* initially bare diamond(100), with symmetric dimers (2×1), then modified (added F: 4.0 per nm²), recoil ejection of F from the surface, outermost F atom with 1 F-C bond to the surface, 5.59 eV recoil along the outward surface normal, 1.01 nm² cell, 0 K, single trajectory: r2SCAN molecular dynamics force pulling the F back (at 7.6 fs) 4.30 eV/Å, force pulling the F back (at 17.61 fs) 2.91 eV/Å, force pulling the F back (at 31.84 fs) 1.00 eV/Å, force pulling the F back (at 50.04 fs) 0.26 eV/Å
* initially clean Mo(100) with 5.1 F atoms added per nm², recoil ejection of F from the surface, individual trajectory of fluorine recoiling perpendicularly outward from the very top of the slab, initial kinetic energy 6.045 eV, 2 F–Mo bonds to the surface, 0 K, 0.79 nm² cell: r2SCAN molecular dynamics (remark: the fragment may still share charge with the slab where its flight was stopped) force pulling the F back (at 7.06 fs) 2.65 eV/Å, force pulling the F back (at 15.05 fs) 2.43 eV/Å, force pulling the F back (at 22.84 fs) 1.89 eV/Å, force pulling the F back (at 33.9 fs) 1.07 eV/Å, force pulling the F back (at 46.8 fs) 0.64 eV/Å